Within LAK on r²SCAN geometries, an In atom (bonded to 4 O; 3.65 Å from the defect) at an O vacancy holding one H (charge -1; as H on metal; the missing O was bonded to 2 Ga and 2 Zn; nearest metals Ga at 1.3 Å, Zn at 1.8 Å, Zn at 2.0 Å, Zn at 3.1 Å and Ga at 3.6 Å) in amorphous mixed oxide of indium, gallium and zinc in the atomic proportions 1:3:6 (remark: such values missed their lab check, which had only other elements; a learned potential made the glass; metals trap two of the electrons, and in HSE06 such forms are almost never as stable as charge +1; includes a lasting rearrangement of the glass) is found to have a QCC C_Q for In-115 of -222 MHz.

Within r²SCAN, an extra In atom in organosilicate glass (SiCOH) with one methyl group to each Si (charge +1, mean over cells) (remark: the glass is a bond-switching model) is found to have an In Bader charge, initial configuration of migration of 0.87 e, a M$_{tot}$ at the migration IS of 0 Bohr magnetons, an In nearest-neighbor distance before migration of 2.53 Å and a host strain energy at the start of the migration path of 0.56 eV.

Within HSE, interstitial H in amorphous In-Ga-Zn oxide (In:Ga:Zn = 3:1:2) (Fermi level at the conduction band minimum, against ½H2) (remark: a learned potential made the glass; the activation energy is too high, to judge by measurements) is found to have a spread (σ) between samples of the lowest formation energy plus long-range migration barrier, charge +1 of 0.15 eV.

Within HSE, defect complex of an oxygen vacancy and an added hydrogen atom near the a-Al$_{2}$O$_{3}$/a-In$_{3}$GaZn$_{2}$O$_{8}$ heterointerface (5.2 Å into the amorphous Al2O3 from interface 1) (remark: one site in one model; a nearby site is lower; a lower state of another sort isn't counted; a lower structure may be missing; the passivant doesn't stay bonded at the defect; includes a wider rearrangement of the stack; not checked against measurements) is found to have a passivation reaction energy referenced to H$_{2}$ molecules, with the Fermi level at mid-gap of amorphous In$_{3}$GaZn$_{2}$O$_{8}$ (negative = exothermic) of -2.48 eV.

Within CCSD(T)//ωB97X-D3(BJ), electron-impact ion-pair formation from gas-phase TaCl$_{4}$I giving TaCl$_{3}$I⁺ and Cl⁻ (remark: not checked against measurements) is found to have a 0 K thermochemical limit for the reaction of 6.99 eV.

Within r²SCAN, F at the Ir(111)/TiN(111) coincidence interface with Ti-terminated TiN (one solute atom per 1.02 nm², matched at 16:13 surface cells, rotated by 13.9°, TiN strained by 0.8% and 0.8%) (remark: not checked against measurements; an idealized interface, with no sites tried inside the TiN; the conductor would break within itself first) is found to have a free-surface segregation energy of a substitutional solute in iridium, segregated to the Ir fracture surface (negative if bound) of -4.34 eV.

the cleavage of the Ge–H bond in the germanium cluster model Ge(GeH$_{3}$)$_{2}$F–H by HF in aqueous solution (3 further explicit waters, etchant at 1 mol/L, associative path) was studied in r²SCAN-D4/SMD//B3LYP-D4 (remark: this method missed its lab check; in ωB97M-V/SMD it lies below a neighboring minimum, so is no barrier from that side), where its free energy of TS1 with respect to the isolated reactants at 25 °C (Ge–F formation with 2 H transfers) equals 33.4 kJ/mol.

Within optB88-vdW//r²SCAN+rVV10, the reaction [C6H6N]* + HfCl4 → Cl* + [C6H6N]HfCl3 at a full inhibitor layer of aniline (bound by aniline + OH* → C6H6N* + H2O; 4.2 per nm²), less one molecule per cell, on Cu$_{2}$O(100) with a bridging OH density of 5.6 nm⁻², as a model of the native oxide on Cu (1.43 nm² cell) (remark: not checked against measurements; a surface atom is drawn up, over an unknown barrier; from a constrained structure, not a true saddle; the products lie above the transition state) is found to have a transition-state energy referenced to the reactants at infinite separation of -0.19 eV.

an O vacancy with added Se near the interface of amorphous SiO2 on amorphous InGaZnO4 (model 2) (1.2 Å into the amorphous InGaZnO4 from interface 1) was studied in HSE (remark: one site in one model; shallow levels aren't counted; its depth differs with its charge), where its preferred charge state for a Fermi level at the valence band top of amorphous InGaZnO$_{4}$ equals 2 e and its q at E$_{F}$ = E$_{CBM}$ of amorphous InGaZnO$_{4}$ equals 0.00 e.

subsurface interstitial N under the Cu(100) surface (1.7 N atoms/nm², most stable site 2.15 to 4.3 Å deep) was studied in rev-vdW-DF2, where its lowest of three vibrational eigenfrequencies with only the N atom free to move equals 465 cm^-1, its N vibrational frequency (second highest of three modes, frozen lattice) equals 514 cm^-1 and its highest of the three N normal-mode frequencies in a rigid host equals 519 cm^-1.

The reaction O-H* + MoCl5 → O-MoCl4* + HCl on amorphous SiO2 with 4.1 OH per nm² (1.45 nm² cell, gas at 10 Pa) was studied in transition-state theory on optB88-vdW//r²SCAN+rVV10 (remark: not checked against measurements; one patch of a glass that a learned potential made; the slab has a lower form), where its −k$_{B}$ d ln k$_{des}$/d(1/T) of the gaseous product at 250 °C equals 0.32 eV and its 250 °C desorption rate constant of the gaseous product, as log10(k/s⁻¹) equals 11.5.

the aqueous conversion of [CeF3(H2O)3] (octahedral, doublet) to [CeF3(H2O)4] (capped trigonal prismatic, doublet) (balanced by liquid water) was studied in ωB97M-V/SMD//B3LYP-D4 with 12 explicit outer waters and a learned potential's vibrations (remark: not checked against measurements; unsure by about 10 kJ/mol), where its Gibbs energy change under standard-state conditions at 25 °C equals 2.0 kJ/mol.

Within r²SCAN+rVV10, the ligand transfer F* + AlCl3 → Cl* + AlFCl2, which hands Cl to a top Al atom (originally bonded to 3 O and 3 F) on fluorinated α-phase Al$_{2}$O$_{3}$(0001) with 15.3 F per square nanometre (1.37 nm² cell) (remark: this method missed its lab check on barriers; a surface atom is also pulled from its site) is found to have an energy barrier from the adsorbed state of 1.58 eV, an energy of the TS referenced to the separated reactants of 1.17 eV and a barrier for the reverse step, starting from the adsorbed products of 0.31 eV.

Within HSE06 on r²SCAN+rVV10 geometries, ZrO$_{2}$:Sr (Pca2₁, 3.12% cation-site substitution, 1.56% of O sites vacant for charge balance) ((001) film at -3% biaxial strain, one quasi-random Zr31SrO63 cell, uniform polarization reversal with oxygen crossing the cation planes, through Pbcm) is found to have a calculated band gap E$_{g}$ (at the transition state) of 4.80 eV.

Within GGA-PBEsol, TiN (titanium mononitride) (space group Fm-3m, No. 225) (in shear on (111) along [-1-12], other stresses relaxed) (remark: past the first instability in r2SCAN) is found to have a Cauchy shear stress at 17.5% shear strain of 29.3 GPa, a Cauchy shear stress at 21% shear strain of 31.4 GPa, a Cauchy shear stress at 24.5% shear strain of 32.2 GPa, a Cauchy shear stress at 28% shear strain of 31.6 GPa and a Cauchy shear stress at 31.5% shear strain of 30.0 GPa.

A Zn atom (neighbours O at 1.93, 1.95, 1.96 and 2.05 Å; nearest metal Zn at 3.02 Å; 2.3 Å from the defect) at interstitial H (charge +1; as a hydroxyl; nearest metals Zn at 2.3 Å, In at 2.6 Å, In at 2.8 Å, In at 2.9 Å and Zn at 3.2 Å) in amorphous InZnO_x (In/Zn = 1/2) was studied in r²SCAN ΔSCF (remark: not checked against measurements; a learned potential made the glass; without the cell's charged background, about 0.2 eV higher per unit of positive charge), where its Zn 2p core-level shift (CLS) from the mean Zn binding energy in the pristine film equals 0.00 eV.

Within r²SCAN, the $\mathrm{N_{i}}$-$\mathrm{N_{i}}$ associate in m-hafnia (charge -1, Ci symmetry, atom: one of the defect's two N, with 1 N and 3 Hf as neighbours) is found to have a largest principal self-force constant with all other atoms frozen of 109.9 eV/Å², a middle eigenvalue of the on-site force-constant matrix with all other atoms held fixed of 16.4 eV/Å² and a smallest eigenvalue of the on-site force-constant matrix with all other atoms held fixed of 7.81 eV/Å².

Within r²SCAN+rVV10//rev-vdW-DF2, the elementary step Ta(HI)(NH)I(ad) → Ta(NH)I(ad) + HI(ad) on ε-TaN(10-11) terminated by N atoms (remark: this method puts whole depositions too far uphill) is found to have a reaction energy with each species adsorbed separately of -0.26 eV.

An ordered monolayer of the alkyne C10H18 (R-C≡CH → RCC* + ½ H2, R = octyl) on bare Au(111) (4.58 molecules per nm², 1 per cell) was studied in rev-vdW-DF2 (remark: this kind of calculation missed its lab check; without the herringbone reconstruction), where its monolayer thickness (top atom of the uncoated surface to top atom of the molecules, excluding H) equals 10.3 Å.

antifluorite diiridium phosphide was studied in GGA-PBEsol (remark: not checked against measurements; the lattice has imaginary phonons at 295 K in one or more functionals), where its spin-summed Fermi surface area equals 33.6 Å⁻², its mean Fermi velocity v$_{F}$ equals 11.4 ×10⁵ m/s and its Fermi-level DOS per atom equals 0.267 states/(eV atom).

a free-standing (100) film of 6 cation layers cut from antipolar orthorhombic (Pbca) ZrO2 (indexed on a 10.1 × 5.3 × 5.1 Å cell, bare) was studied in HSE06 on r²SCAN+rVV10 geometries (remark: not checked against measurements; the k-mesh can miss a band edge), where its ionisation potential averaged over the two faces equals 8.11 eV, its electron affinity referenced to the mean vacuum level of the two surfaces equals 2.95 eV and its calculated band gap E$_{g}$ (counting any surface states) equals 5.17 eV.

Within optB88-vdW//rev-vdW-DF2, O loss from adsorbed MoO(NH) to give Mo(NH)* and O* on β-Mo$_{2}$N(001) with Mo/N termination (remark: this method puts whole depositions too far uphill; the program warned about an electronic state) is found to have a reaction energy with each species adsorbed separately of 1.59 eV.

Within HSE06 ΔSCF on r²SCAN+rVV10 geometries, a surface In atom (bonded to 4 O; 4.2 Å below the adsorbate-free surface's top heavy atom) beside reacted F2 (split into F (on Ga and Zn) and F (on Zn)) on bare amorphous InGaZnO4 (coverage 0.86 per nm²) (remark: its lab check passed, but had no case like this; one small patch, and a learned potential made the glass; other products may be lower) is found to have an In 3d5/2 CLS relative to the substrate component of 0.29 eV.

Within LAK on r²SCAN geometries, an O atom (bonded to 3 In; 2.63 Å from the defect) at interstitial H (charge -1; as H on metal; nearest metals Zn at 1.6 Å, In at 2.1 Å, In at 3.1 Å, In at 3.6 Å and Zn at 3.6 Å) in amorphous InZnO_x (In/Zn = 2/1) (remark: such values missed their lab check; a learned potential made the glass; usually not the lowest form at this charge) is found to have a ¹⁷O quadrupole coupling constant (C_Q) of 3.91 MHz.